CaIr2Ga2 in I4/mmm / r2SCAN meta-GGA / heat of formation: -0.66 eV atom⁻¹
Ba6Pd2P in Pnnm / r2SCAN meta-GGA / heat of formation: -0.59 eV atom⁻¹
MnPaTiO6 in C2/c / r2SCAN+U / heat of formation: -3.00 eV atom⁻¹
VPd6Cu5 in Cmmm / r2SCAN meta-GGA / heat of formation: -0.17 eV atom⁻¹
La2NiPt3Ga4 in P-4m2 / r2SCAN meta-GGA / heat of formation: -0.96 eV atom⁻¹
Zn4(C2O4)(PO4)2·2H2O in P21/c / r2SCAN+rVV10 / heat of formation: -1.71 eV atom⁻¹
Rb2YbMgSb2 in P-4m2 / r2SCAN+rVV10 / heat of formation: -0.84 eV atom⁻¹
Hf2ZrTiN in P4/mmm / r2SCAN meta-GGA / heat of formation: -0.76 eV atom⁻¹
MgCuZn in Imma / r2SCAN meta-GGA / heat of formation: -0.21 eV atom⁻¹
Li2MnNpS4 in P2/m / r2SCAN meta-GGA / heat of formation: -1.55 eV atom⁻¹
C16H12N2O in P-1 / r2SCAN+rVV10 / heat of formation: 0.09 eV atom⁻¹
TiV3Zn2C2 in P3m1 / r2SCAN meta-GGA / heat of formation: -0.47 eV atom⁻¹
TiP3O9 in Cc / r2SCAN+U / heat of formation: -2.60 eV atom⁻¹
Ba2RhIrGa6 in C2/m / r2SCAN meta-GGA / heat of formation: -0.60 eV atom⁻¹
RbPdAs in C2/m / r2SCAN+rVV10 / heat of formation: -0.49 eV atom⁻¹
La5Bi3Br in P63/mcm / r2SCAN+rVV10 / heat of formation: -1.30 eV atom⁻¹